First-principles data

Within r2SCAN+rVV10, the reaction Si-O + H2 → Si-H + H-O of one molecule with one Si-O bond in porous OSG low-k dielectric (SiCOH) with Si:CH3 = 3:2 (represented by Si27C18O45H54) (at one 1.62 Å bond picked for a low transition state, with the attacked Si bonded to 3 O and 1 C, and the leaving O to 2 Si at an angle of 136° to the bond, in the product) (remark: the glass is a bond-switching model) is found to have a Bader charge on the attacked Si atom of 3.01 e, a net atomic charge of the leaving O from Bader analysis of -1.46 e, a Bader effective charge of the attacking H atom from the molecule of -0.66 e and an atoms-in-molecules (AIM) net charge of the transferred hydrogen of 0.64 e.
The reaction Si-C + HF → Si-F + H-C of one molecule with one Si-C bond in amorphous hydrogenated silicon carbide (a-SiC:H) containing 42 at.% hydrogen (Si40C44H60 model) (at one 1.91 Å bond picked for a low product, with the attacked Si bonded to 1 H and 3 C, and the leaving C to 1 H and 3 Si at angles of 101°, 103° and 131° to the bond, before the molecule comes) was studied in r2SCAN+rVV10 (remark: the glass is a bond-switching model), where its Bader charge on the attacked Si atom equals 2.72 e and its net atomic charge of the leaving C from Bader analysis equals -2.05 e.
The reaction Si-N + H2O → Si-OH + H-N of one molecule with one Si-N bond in amorphous SiCN:H with a hydrogen content of 39 at.% (simulation cell Si36N22C28H54) (at one 1.79 Å bond picked for a low product, with the attacked Si bonded to 4 N, and the leaving N to 3 Si at angles of 112° and 127° to the bond, at the transition state) was studied in r2SCAN+rVV10 (remark: the glass is a bond-switching model), where its Bader charge on the attacked Si atom equals 3.09 e, its net atomic charge of the leaving N from Bader analysis equals -2.19 e, its QTAIM charge of the molecule's O atom equals -1.36 e and its atoms-in-molecules (AIM) net charge of the transferred hydrogen equals 0.55 e.